DFT results

monoclinic P4S10 (space group Cc)
functional: r2SCAN+D4
mean atomic volume: 30 Å^3/atom

FeRu3 (space group Pm-3m)
functional: r2SCAN
mean atomic volume: 13 Å^3/atom

monoclinic Li6Ag4Mg5Si5S20 (space group Pc)
functional: r2SCANh
mean atomic volume: 21 Å^3/atom

trigonal PdB3 (space group P-3)
functional: r2SCAN
mean atomic volume: 9 Å^3/atom

monoclinic Sc2S5 (space group C2)
functional: r2SCAN+rVV10
mean atomic volume: 20 Å^3/atom

monoclinic ordered MgSiAs1.5P0.5 (space group C2)
functional: r2SCAN
mean atomic volume: 23 Å^3/atom

RuVF6 (space group P-1)
functional: r2SCAN+U
mean atomic volume: 12 Å^3/atom

triclinic Ba4CuN3 (space group P-1)
functional: r2SCAN
mean atomic volume: 27 Å^3/atom